First-principles data

| formula | symmetry | system | theory | result |
|---|---|---|---|---|
| Ti3TaNbRu5 | Pm | - | r2SCAN | density of states within about 0.4 eV of the Fermi energy 0.803 states/eV per atom; ΔH_mix relative to Ti₃Nb₂Ru₅ (P2/m) and Ti₃Ta₂Ru₅ (P2/m) -0.298 meV per atom |
| TaWAs4 | Cm | - | PBE | density of states within about 0.4 eV of the Fermi energy 0.417 states/eV per atom |
| Pt₈Ti | I4/mmm | neutral Ti on the Pt site (Ti_Pt) (next to 11 Pt and 1 Ti), 27-atom cell | PBE | density of states within about 0.4 eV of the Fermi energy 0.758 states/eV per atom |
| PdPt₃Si₂ | Amm2 | neutral Pd monovacancy (V_Pd) (site 1 of 2), 36-atom cell | PBEsol | density of states within about 0.4 eV of the Fermi energy 0.195 states/eV per atom |
| PtBaP | P2₁3 | Te incorporated on the P sublattice (Te_P), 25% Te | SCAN | density of states within about 0.4 eV of the Fermi energy 0.423 states/eV per atom |
| Ir2AlSi2 | P-3m1 | Cu substituting for Ir, 25% Cu | r2SCAN | density of states within about 0.4 eV of the Fermi energy 0.261 states/eV per atom |
| AgAuMg₆ | P4/mmm | neutral Au monovacancy (V_Au), 32-atom cell | LDA | density of states within about 0.4 eV of the Fermi energy 0.338 states/eV per atom |
| Ge₃Sn | P3m1 | neutral interstitial Sn (Snᵢ), 32-atom cell | PBE | density of states within about 0.4 eV of the Fermi energy 0.211 states/eV per atom |